DFT results

| crystal | space group | case | method | remark | result |
|---|---|---|---|---|---|
| Ge_Si point defect close to the interface of amorphous SiO₂ on amorphous InGaZnO₄ | - | 5.7 Å into the amorphous SiO2 from interface 2, at a site bonded to 4 O, Fermi level at the VBM of amorphous InGaZnO4, against Ge and Si | HISS | one site in one model; not checked against measurements | defect formation energy in charge state 0 4.06 eV |
| the reaction Ru(acac)2(CO)2* → Ru(CH3C(O)CHC(CH2)O)(acac)(CO)2* + H* on Ru(0001) precovered with 4.4 C2H5 per nm² | - | 1.59 nm² cell, acac: acetylacetonate | harmonic transition-state theory on r2SCAN+rVV10//rev-vdW-DF2 | the same calculation in rev-vdW-DF2 missed its lab check on clean surfaces' barriers; the layer rearranges into a higher form than its reference, and a lower one may exist; the search may have missed a lower arrangement of the layer; any barrier to entering the layer is left out; may be too fast, as any rise to the separated fragments isn't counted | log10 γ (reaction probability per gas-phase collision with the surface, no blocking by the layer, 300 °C) 0.0 |
| wurtzite AlN | P63mc | Ta on Al's site, net spin 1 μB at charge +1 and 2 μB at charge 0 | HISS | such values missed their lab check | PL FWHM (0 K, electron capture, initial charge +1) 0.50 eV |
| amorphous phase of In-Ga-Zn-O with 1:1:4 cation stoichiometry | - | O atom (bonded to 2 Ga and 2 Zn; 3.58 Å from the defect) at interstitial H (charge +1; as a hydroxyl; nearest metals Zn at 2.4 Å, Ga at 2.4 Å, Zn at 2.6 Å, In at 2.7 Å and Ga at 2.8 Å) | r2SCAN | not checked against measurements; a learned potential made the glass; includes a lasting rearrangement of the glass; without the cell's charged background, about 0.2 eV higher per unit of positive charge; with the core hole its sign may differ | initial-state ΔBE(O 1s) vs. the O mean in the defect-free film 0.11 eV; initial-state chemical shift of the O 1s XPS binding energy from the same atom's defect-free value 0.20 eV |